MnPd3Al4(110) surface (P4/mmm, tetragonal), 6.3 Å thick film / r²SCAN / net magnetic moment 0.47 μB per atom
MnNiSn (F-43m), (110) surface, 10.2 Å film / GGA-PBEsol / net magnetic moment 1.27 μB per atom
PtNi2Ag3O6(010) surface (C2/m, monoclinic), 9.0 Å thick film / HSE / net magnetic moment 0.25 μB per atom
Rb2VCl4Br2 (I4/mmm, tetragonal) / r²SCAN / net magnetic moment 0.11 μB per atom
Mn2Fe4MgZnN2 (I4/mmm) / HSEsol / net magnetic moment 1.71 μB per atom
PtNi5(101) surface (P4/mmm, tetragonal), 12.5 Å thick film / r²SCAN / net magnetic moment 0.71 μB per atom
V4CrMn3 (P4/mmm), (110) surface, 6.0 Å film / r²SCAN (remark: doubtful) / net magnetic moment 0.41 μB per atom
TiCo3Al2(010) surface (Cmmm, orthorhombic), 6.1 Å thick film / r²SCAN / net magnetic moment 0.28 μB per atom
MnGe2(101) surface (I4/mcm, tetragonal), 13.2 Å thick film / r²SCAN / net magnetic moment 0.90 μB per atom
MnNi2 (I41/amd), (001) surface, 10.8 Å film / LDA / net magnetic moment 1.41 μB per atom
cubic CrN / TM (remark: not the ground state) / net magnetic moment 1.37 μB per atom
Cd2CuP2O8(001) surface (P-1, triclinic), 19.5 Å thick film / TM / net magnetic moment 0.08 μB per atom
Ni2Co4PdPt (Pm, monoclinic) / TM / net magnetic moment 1.11 μB per atom
CrNiP(001) surface (Pnma, orthorhombic), 6.7 Å thick film / GGA-PBEsol (remark: not the ground state) / net magnetic moment 0.66 μB per atom
LaCrCl6 (Fm-3m, cubic) / GGA-PBEsol / net magnetic moment 0.38 μB per atom
MoInO4(001) surface (P21/c, monoclinic), 3.6 Å thick film / TASK / net magnetic moment 0.17 μB per atom
Co3PdNi3(100) surface (I4mm, tetragonal), 3.8 Å thick film / GGA-PBEsol / net magnetic moment 1.19 μB per atom
Mn2ZnC (R-3m), (11-20) surface, 4.2 Å film / HISS / net magnetic moment 1.69 μB per atom
Rb2VSe5(001) surface (C2, monoclinic), 9.8 Å thick film / r2SCAN+rVV10 (remark: not the ground state) / net magnetic moment 0.00 μB per atom
Co3Tl2O8 (C2/m, monoclinic) / WC / net magnetic moment 0.07 μB per atom
Ti8Co7Ir (I4/mmm, tetragonal) / GGA-PBEsol / net magnetic moment 0.36 μB per atom
Y3Fe4Ga4(001) surface (I-43m, cubic), 10.9 Å thick film / LDA / net magnetic moment 0.11 μB per atom
CrIr(100) surface (Pmma, orthorhombic), 6.3 Å thick film / rMS-RPBEl (remark: doubtful) / net magnetic moment 0.45 μB per atom
Pd4NiPt (P1, triclinic) / GGA-PBEsol / net magnetic moment 0.41 μB per atom